First-principles data

tetragonal NbAl3 [I4/mmm], yttrium substitutional on aluminum, most stable of the symmetry-inequivalent sites by optB86b-vdW on r2SCAN geometries (remark: not checked against measurements) → defect formation energy of dissolved Y, chemical potentials fixed by bulk Y and bulk Al 1.60 eV
Ni3Si [Pm-3m], Hf on Si's site, rich limits set by the pure elements or spontaneous vacancies, ignoring other compounds by PBEsol on r2SCAN geometries (remark: not checked against measurements) → dissolution energy of Hf from bulk Hf (Ni-rich) -1.44 eV, dissolution energy of Hf from bulk Hf (Si-rich) 0.67 eV
single W impurity atom in a borosilicate glass of composition four B to 15 Si, q = +3 e, Fermi level in mid-gap, arithmetic mean over the global-minimum sites of the cells by r2SCAN (remark: not checked against measurements; the glass is a bond-switching model) → formation energy in the W-rich limit (bulk W reference) 10.28 eV, solution energy (atomic W reference) 2.35 eV
orthorhombic ZrSi2 [Cmcm], lithium substitutional on zirconium by optB86b-vdW on r2SCAN geometries (remark: not checked against measurements) → defect formation energy of dissolved Li, chemical potentials fixed by bulk Li and bulk Zr 2.36 eV
hexagonal Hf [P63/mmc], interstitial fluorine atom, F absorbed from F2 gas into its preferred site, coordinated to 6 Hf by RPBE on rescaled r2SCAN geometries (remark: not checked against measurements) → dissolution energy neglecting zero-point vibrations -3.01 eV, heat of solution with the ZPE correction calculated in r2SCAN -2.99 eV
an extra Mo atom in hydrogenated amorphous silicon carbonitride (SiCN:H) with 21% H, charge 0, mean over cells' lowest sites by r2SCAN (remark: not checked against measurements; the glass is a bond-switching model; the guest binds to a flaw of the glass in some cells; the glass settled further in some cells) → formation energy in the Mo-rich limit (bulk Mo reference) 0.29 eV, solution energy (atomic Mo reference) -5.33 eV
cubic Mo3Al [Pm-3n], nickel substitutional on aluminum, Δμ_i ≤ 0 and vacancy E_f ≥ 0 as the only bounds on the rich limits, no limits from other compounds by r2SCAN (remark: not checked against measurements) → dissolution energy of Ni from bulk Ni (Mo-rich) 0.28 eV, dissolution energy of Ni from bulk Ni (Al-rich) 1.31 eV
tetragonal IrO2 [P42/mnm], P bound to the O vacancy, P coordinated by 3 Ir and 1 O, vacancy formation energy included, P from PH3 releasing H2, removed O referenced to elemental O by r2SCAN (remark: not checked against measurements) → dissolution energy neglecting zero-point vibrations 2.72 eV, ZPE-corrected solution energy 2.58 eV
amorphous phase of Al3O3N, one Ne atom, min.-energy site, 1 cell, d(center–nearest atom) = 2.2 Å in pristine glass, min. contact d(Ne···O) = 2.36 Å by PBE0-D3(BJ) on r2SCAN+rVV10 geometries (remark: not checked against measurements; a learned potential made the glass) → insertion energy (from the gas phase, negative when bound) 0.71 eV
TiSi2 [Cmcm], Ga on Ti's site by PBEsol on r2SCAN geometries (remark: not checked against measurements) → defect formation energy of dissolved Ga, chemical potentials fixed by bulk Ga and bulk Ti 4.56 eV
amorphous phase of MgSiO3, one triplet O2 molecule, min.-energy site, 1 cell, d(center–nearest atom) = 2.73 Å in pristine glass, min. contact d(O···Mg) = 2.68 Å by r2SCAN on r2SCAN+rVV10 geometries (remark: not checked against measurements; a learned potential made the glass; the search can miss sites where the gas takes an electron or reacts) → insertion energy (from the gas phase, negative when bound) -0.04 eV
hexagonal TiB2 [P6/mmm], F bound to the Ti vacancy, F coordination: 1 B, incl. E_f(V_Ti) vs. elemental Ti, F source: HF, H2 released by r2SCAN (remark: not checked against measurements) → dissolution energy neglecting zero-point vibrations 8.68 eV, ZPE-corrected solution energy 8.63 eV
orthorhombic IrSi [Pnma], interstitial chlorine atom, minimum-energy Cl site, neighbors: 1 Si and 3 Ir, Si dislodged from host lattice sites, HCl precursor giving off H2 by r2SCAN (remark: not checked against measurements; the small cell strains the interstitial, raising its energy) → dissolution energy neglecting zero-point vibrations 5.74 eV, ZPE-corrected solution energy 5.76 eV
orthorhombic RhSi [Pnma], lanthanum substitutional on rhodium, Δμ_i ≤ 0 and vacancy E_f ≥ 0 as the only bounds on the rich limits, no limits from other compounds by r2SCAN (remark: not checked against measurements) → dissolution energy of La from bulk La (Rh-rich) 3.46 eV, dissolution energy of La from bulk La (Si-rich) 1.76 eV
interstitial Be in porous organosilicate glass (SiCOH) (methyl:Si ratio 2:3), in the 0 charge state, mean over the most stable site of each cell by DD-PBE0 on r2SCAN geometries (remark: not checked against measurements; the glass is a bond-switching model) → solution energy (atomic Be reference) -3.05 eV
hexagonal WC [P-6m2], tantalum substitutional on tungsten, Δμ_i ≤ 0 and vacancy E_f ≥ 0 as the only bounds on the rich limits, no limits from other compounds by RPBE on r2SCAN geometries (remark: not checked against measurements) → dissolution energy of Ta from bulk Ta (W-rich) -0.14 eV, dissolution energy of Ta from bulk Ta (C-rich) -0.54 eV
cubic WN [Pm-3m], potassium substitutional on tungsten by optB86b-vdW on r2SCAN geometries (remark: not checked against measurements) → defect formation energy of dissolved K, chemical potentials fixed by bulk K and bulk W 7.30 eV
hexagonal Ti5Si3 [P63/mcm], calcium substitutional on titanium, most stable of the symmetry-inequivalent sites, chemical-potential limits from the pure elements or the onset of spontaneous vacancies, other compounds neglected by RPBE on r2SCAN geometries (remark: not checked against measurements) → dissolution energy of Ca from bulk Ca (Ti-rich) 1.98 eV, dissolution energy of Ca from bulk Ca (Si-rich) 0.78 eV
an extra Ge atom in hydrogenated amorphous silicon, with 10% H, charge 0, mean over cells' lowest sites by DD-PBE0 on r2SCAN geometries (remark: not checked against measurements; a learned potential made the glass) → solution energy (atomic Ge reference) -3.93 eV
PtAl2 [Fm-3m], K on Al's site by r2SCAN (remark: not checked against measurements) → defect formation energy of dissolved K, chemical potentials fixed by bulk K and bulk Al 3.84 eV
extra Mg atom in H-free amorphous silicon oxycarbide with 9% C, in the 0 charge state, mean over the most stable site of each cell by DD-PBE0 on r2SCAN geometries (remark: not checked against measurements; the glass is a bond-switching model) → solution energy (atomic Mg reference) -1.91 eV
Co_i in amorphous LaAlO3, in the 0 charge state, mean over the most stable site of each cell by r2SCAN (remark: not checked against measurements; a learned potential made the glass) → formation energy in the Co-rich limit (bulk Co reference) 2.37 eV, solution energy (atomic Co reference) -2.26 eV
tetragonal TiAl3 [I4/mmm], scandium substitutional on aluminum, most stable of the symmetry-inequivalent sites by r2SCAN (remark: not checked against measurements) → defect formation energy of dissolved Sc, chemical potentials fixed by bulk Sc and bulk Al 0.55 eV
tetragonal TiAlN2 [I41/amd], interstitial sulfur atom, ground-state site, S displaces host N from its site, NN shell 3 Al/3 Ti/2 N, ejected N off the lattice, S from gaseous S2 by r2SCAN (remark: not checked against measurements; the small cell strains the interstitial, raising its energy) → dissolution energy neglecting zero-point vibrations 5.61 eV, ZPE-corrected solution energy 5.67 eV